Computed values

Task: estimate the DFT (LDA) result for the (101) surface of Rh3Ni4 in I4/mmm (7.8 Å film).
Answer: electron work function 4.64 eV

Task: estimate the DFT-HSE06 result for a substitutional Ge impurity at the Cd site in zinc-blende CdSe (1 out of 16).
Answer: theoretical maximum bandgap in the neighbourhood of the Fermi energy 1.130 eV and theoretical ε(lowest unoccupied) − ε(highest occupied) 1.130 eV
As measured, undoped CdSe (sphalerite, F-43m) has a band gap of 1.7 eV (300 K, direct).

Q: What does SCAN give for IrN2 in P21/c?
A: The theoretical lowest direct bandgap is 1.095 eV.

Q: What does DFT-r2SCAN give for a (0001)-oriented surface of Mo2TaTi2 in R-3m (slab thickness = 13.9 Å)?
A: The electronic density of states near the Fermi level (within about 0.2 eV) is 1.152 states/eV per atom.

Q: What does HSE12 give for NbRh in P4/mmm?
A: The electronic density of states near the Fermi level (within about 0.4 eV) is 0.674 states/eV per atom.

Task: estimate the BEEF-vdW result for a substitutional In impurity at the Co site in fluorite-type CoSi2 (1 out of 16).
Answer: ΔE_sub 4.06 eV

Task: estimate the DFT-HSE06 result for a (010)-oriented surface of CoCu3 in C2/m (slab thickness = 6.1 Å).
Answer: theoretical band gap E_g 0.00 eV

Task: estimate the DFT-PBEsol result for Ca3CuRh in Pmmn (remark: without LO-TO splitting).
Answer: highest phonon wavenumber at q = 0 (without LO–TO splitting) 218 cm^-1

Task: estimate the DFT-r2SCAN result for a (100)-oriented surface of Mo4Nb2W in Fmm2 (slab thickness = 6.3 Å).
Answer: avg. NN distance r_NN 2.525 Å, film thickness measured between the outermost atomic centers 4.850 Å and minimum nearest-neighbour distance 2.420 Å

Task: estimate the PET-OMat-S (machine-learned potential) result for As3P2SbScY5 in Cm.
Answer: shear sound speed (polycrystalline) 3.000 km/s and Debye temperature (elastic) 341.9 K

Task: estimate the r2SCAN+D3(BJ)-ATM result for a freestanding sheet of Br6CdV2 in C2/m (2-layer-thick film) (remark: not the ground state).
Answer: E_vac − E_CBM 3.27 eV

Task: estimate the mBJ result for GeHfO8SiZr in I-4m2.
Answer: reciprocal of the direction-averaged inverse hole effective mass 3.342 mₑ

Task: estimate the optB88-vdW result for a (110)-oriented surface of Nb3V in Fm-3m (slab thickness = 9.1 Å).
Answer: electronic density of states near the Fermi level (within about 0.2 eV) 1.437 states/eV per atom

Q: What does HISS give for neutral Nb on the Pd site (site 3 of 4) in Nb2Pd9Y in P4/mmm (24-atom supercell)?
A: The electronic density of states near the Fermi level (within about 0.4 eV) is 0.286 states/eV per atom.

Q: What does MACE-MPA-0 (machine-learned potential) give for Ag2Co2CuRu in C2/m (remark: doubtful: the cell and its end members may not have kept one structure)?
A: The mixing energy relative to CoAgCu and CoAgRu in the P2/m structure is 18.64 meV per atom.

Q: What does DFT-PBEsol give for a (100)-oriented surface of GeHfO4 in P4/nbm (slab thickness = 10.2 Å)?
A: The ionization energy is 7.51 eV.

Q: What does PET-OMAD-S (machine-learned potential) give for neutral Bi on the Sn site in Bi4In5Sn2 in P2/m (supercell size: 33 atoms, reference: pure elements)?
A: The energy of formation is 0.03 eV.

Task: estimate the DFT-r2SCAN result for neutral O at an interstitial site in AgCa2 in I4/mcm (24-atom supercell).
Answer: electronic density of states near the Fermi level (within about 0.4 eV) 0.656 states/eV per atom

Q: What does DFT-r2SCAN give for a slab model of the (110) surface of Mg3Sr4 (around 9 Å in thickness)?
A: The electronic density of states near the Fermi level (within about 0.2 eV) is 0.868 states/eV per atom.

Task: estimate the TM result for LaSbO4 in C2/c (remark: doubtful: it includes the strain energy of another functional's geometry).
Answer: E_form -2.51 eV atom⁻¹

Task: estimate the r2SCAN+D3(BJ)-ATM result for neutral H at an interstitial site in Ca2RuZn3 in R-3m (supercell size: 24 atoms, reference: pure elements).
Answer: energy of formation -0.32 eV

Task: estimate the rMS-RPBEl result for a (10-10)-oriented surface of IrRhTa in P6_3/mmc (slab thickness = 3.8 Å) (remark: doubtful: it includes the strain energy of another functional's geometry).
Answer: surface energy per unit area 2.36 J m⁻²

Q: What does DFT-PBEsol give for Sr2Sc2Ag2Te3Se3 in Amm2?
A: The reciprocal of the direction-averaged inverse hole effective mass is 0.285 mₑ, the median ħω of optical transitions is 3.439 eV and the mixing energy relative to SrScAgTe3 and SrScAgSe3 in the Cmcm structure is 15.17 meV per atom.

Q: What does vdW-DF-C09 give for BaO2Pb in Pmc2_1 (remark: doubtful: it includes the strain energy of another functional's geometry)?
A: The mixing energy relative to PbO and BaO in the Pbcm structure is -52.22 meV per atom.